Calculated properties

## Ni2V2O7 [P21/c], (001) surface, ending in O (out of NiVO) over half a plane of O, NiV (out of NiVO) and O, from the bulk band edges
r²SCAN+U results
E_vac − E_CBM: 5.41 eV